Compound; Space group; System; Method; Remark; Result
diamond-cubic germanium; Fd-3m; C_Ge, neutral, defect concentration 1 × 10²⁰ cm⁻³; PBEsol (partly with r²SCAN force constants) + T-matrix and Boltzmann transport; "the same calculation in r2SCAN missed its lab check; the host's gap nearly or wholly closes in this functional; sensitive to a small gap between the defect's levels"; "lattice thermal conductivity κ_L at 300 K in the mass-only approximation for defect scattering 44.0 W/(m K); LTC at 300 K with the defect modelled solely by changes in interatomic force constants 42.3 W/(m K)"
3C-silicon carbide; F-43m; Cr_Si, charge state 0, 2 unpaired spins, defect concentration 1e20 cm⁻³; PBEsol (partly with r²SCAN force constants) + T-matrix and Boltzmann transport; "the same calculation in r2SCAN missed its lab check; leaves out scattering by the defect's spin or reorientation; may not be converged in the phonon mesh; from a small supercell, whose images affect the defect strongly"; "lattice thermal conductivity κ_L at 300 K for a boundary mean free path of 20 nm 30.2 W/(m K); lattice thermal conductivity κ_L at 300 K for a boundary mean free path of 100 nm 68.8 W/(m K); lattice thermal conductivity κ_L at 300 K for a boundary mean free path of 1000 nm 130 W/(m K)"
m-hafnium oxide; -; As_Hf, charge state -1, free-carrier scattering neglected, defect concentration 1 × 10²⁰ cm⁻³, directionally averaged; r²SCAN + T-matrix and Boltzmann transport; "this method missed its lab check on dopants that give free carriers; the defect's scattering is probably a little low; the host's anharmonic force constants fit less well than usual"; LTC at 300 K with the defect modelled solely by changes in interatomic force constants 11.4 W/(m K)
zinc-blende aluminum phosphide; -; Mg_Al, -1 charge state, 1 × 10²⁰ defects per cm³, excluding phonon scattering by free carriers; r²SCAN + T-matrix and Boltzmann transport; "this method missed its lab check on dopants that give free carriers; the defect's scattering is probably a little low"; LTC at 300 K with the defect modelled solely by changes in interatomic force constants 74.0 W/(m K)
bixbyite In2O3; Ia-3; Rh on In's site, S6-symmetric In site, neutral, 1e20 defects/cm³; PBEsol (partly with r²SCAN force constants) + T-matrix and Boltzmann transport; the same calculation in r2SCAN missed its lab check; "lattice thermal conductivity κ_L at 300 K for a boundary mean free path of 20 nm 3.48 W/(m K); lattice thermal conductivity κ_L at 300 K for a boundary mean free path of 100 nm 5.84 W/(m K); lattice thermal conductivity κ_L at 300 K for a boundary mean free path of 1000 nm 9.83 W/(m K)"
wurtzite ZnO; P63mc; Mo on Zn's site, charge +4, no free-carrier scattering, averaged over directions; HSE06 (partly with r²SCAN force constants) + T-matrix and Boltzmann transport; "the same calculation in r2SCAN missed its lab check on dopants that give free carriers; the defect's scattering is probably a little low; the change in the bonds probably reaches beyond the atoms calculated; rough, as an atom is too loosely held to be harmonic"; "κ_L at 300 K with 1 × 10¹⁷ defects/cm³ 53.7 W/(m K); κ_L at 300 K with 1 × 10¹⁸ defects/cm³ 50.8 W/(m K); phononic thermal conductivity at 300 K with 1 × 10¹⁹ defects per cubic centimetre 38.7 W/(m K); phonon thermal conductivity at 300 K and a defect density of 1 × 10²⁰ cm⁻³ 18.7 W/(m K); κ_ph (T = 300 K, n_def = 1 × 10²¹ cm⁻³) 6.20 W/(m K)"
wurtzite InN; P63mc; Sb on In's site, charge +2, no free-carrier scattering, 1e20 defects/cm³, averaged over directions; r²SCAN + T-matrix and Boltzmann transport; "this method missed its lab check on dopants that give free carriers; the defect's scattering is probably a little low"; "lattice thermal conductivity κ_L at 300 K for a boundary mean free path of 20 nm 10.8 W/(m K); lattice thermal conductivity κ_L at 300 K for a boundary mean free path of 100 nm 26.3 W/(m K); lattice thermal conductivity κ_L at 300 K for a boundary mean free path of 1000 nm 52.3 W/(m K)"
wurtzite beryllium oxide; -; In_Be, +1 charge state, 1 × 10²⁰ defects per cm³, excluding phonon scattering by free carriers; HSE06 (partly with r²SCAN force constants) + T-matrix and Boltzmann transport; "the same calculation in r2SCAN missed its lab check on dopants that give free carriers; the defect's scattering is probably a little low; from a small supercell, whose images affect the defect strongly"; "in-plane (⊥ c) lattice thermal conductivity at 300 K 153 W/(m K); lattice thermal conductivity along the c axis at 300 K 161 W/(m K)"
c-boron nitride; -; As_B, +2 charge state, 1 × 10²⁰ defects per cm³, excluding phonon scattering by free carriers; PBEsol (partly with r²SCAN force constants) + T-matrix and Boltzmann transport; "the same calculation in r2SCAN missed its lab check on dopants that give free carriers; the defect's scattering is probably a little low; from a small supercell, whose images affect the defect strongly"; "lattice thermal conductivity κ_L at 300 K for a boundary mean free path of 20 nm 57.5 W/(m K); lattice thermal conductivity κ_L at 300 K for a boundary mean free path of 100 nm 138 W/(m K); lattice thermal conductivity κ_L at 300 K for a boundary mean free path of 1000 nm 233 W/(m K)"
cubic boron phosphide; -; Sb_B, charge state q = 0; r²SCAN + T-matrix and Boltzmann transport; "this method missed its lab check; rough, as it's largely extrapolated to long waves; rough, as its electronic state depends on the k-points"; κ_ph (T = 300 K, n_def = 1 × 10²¹ cm⁻³) 30.7 W/(m K)
zinc-blende AlAs; F-43m; Si on Al's site, charge +1, no free-carrier scattering; r²SCAN + T-matrix and Boltzmann transport; "this method missed its lab check on dopants that give free carriers; the defect's scattering is probably a little low"; "κ_L at 300 K with 1 × 10¹⁷ defects/cm³ 100 W/(m K); κ_L at 300 K with 1 × 10¹⁸ defects/cm³ 100 W/(m K); phononic thermal conductivity at 300 K with 1 × 10¹⁹ defects per cubic centimetre 96.3 W/(m K); phonon thermal conductivity at 300 K and a defect density of 1 × 10²⁰ cm⁻³ 75.3 W/(m K); κ_ph (T = 300 K, n_def = 1 × 10²¹ cm⁻³) 39.6 W/(m K)"
ZnInGaO₄ (indium gallium zinc oxide); R3m; Au_Ga, ordered supercell, charge state 0, 1E+20 defects/cc, isotropic average; HSE06 (partly with r²SCAN force constants) + T-matrix and Boltzmann transport; "the same calculation in r2SCAN missed its lab check; the real, disordered material conducts heat much less well"; "lattice thermal conductivity κ_L at 300 K in the mass-only approximation for defect scattering 21.2 W/(m K); LTC at 300 K with the defect modelled solely by changes in interatomic force constants 21.6 W/(m K)"